Computed values

When Ba2PbTiO6 (space group Fm-3m, no. 225) (+1% biaxial strain parallel to (001)) is calculated with GLLB-SC, the calculated band gap Eg is 3.16 eV.

When ordered PbGe0.75Sn0.25 (space group Cmm2, no. 35) is calculated with DFT-PBEsol, the formation energy per atom is 0.26 eV per atom.

When Ga3In4As4Sb3 (space group R3m, no. 160) (+2% biaxial strain parallel to (0001)) is calculated with DFT-r2SCAN, the strain energy per atom is 8.499 meV/atom and the mean biaxial stress (tension positive) is 2.300 GPa.

We ran mBEEF on AuRhSe2 (space group P63/mmc, no. 194) (sheared by +4.5% between the [0001] and [11-20] axes) and found that its strain energy per atom is 2.359 meV/atom and its stress in shear is 0.757 GPa.

When In3Y4Fe2 (space group P2/m, no. 10) is calculated with MACE-MPA-0 (machine-learned potential), the GH is 32.49 GPa, the aggregate Young's modulus Y (VRH) is 81.90 GPa, the ν (Hill average) is 0.260, the longitudinal sound speed in the polycrystalline material is 3.995 km/s, the polycrystalline shear wave velocity is 2.274 km/s and the Debye temperature from elastic constants is 261.5 K.

When RbAg2AuS2 (space group C2/m, no. 12) (C2/m-ordered, unlike-pair fraction 33%) is calculated with r²SCAN+D4 (remark: doubtful: it includes the strain energy of another functional's geometry), the total energy with respect to the C2/m configuration with 67% unlike-atom pairs is 8.211 meV/atom.

When Cs2CaMn2Te4 (space group C2/m, no. 12) (+1.6% biaxial strain parallel to (010)) is calculated with DFT-HSE06, the calculated Eg (direct) is 2.842 eV and the maximum local spin moment is 4.441 μB.

We ran PET-OMat-S (machine-learned potential) on ScPt5As (space group P4/mmm, no. 123) and found that its bulk modulus B0 is 184 GPa.